DFT results

Task: estimate the GGA-PBEsol result for a (101) film of Ta2Si (about 10 Å thick, with Pb for the outermost Si).
Answer: work function Φ 4.1 eV

Task: estimate the HSE06 hybrid DFT result for a 2D sheet of BiSbTeSe2.
Answer: calculated band-gap energy 1.0 eV

Task: estimate the LAK result for the (001) rock-salt PbTe surface (Fm-3m) (16.1 Å film) (remark: doubtful: it includes the strain energy of another functional's geometry).
Answer: surface formation energy 0.2 J/m2

Task: estimate the GGA-PBE result for P2-NaCoO2 (P63/mmc).
Answer: unit-cell edge length a 2.924 angstrom and lattice parameter c 10.48 angstrom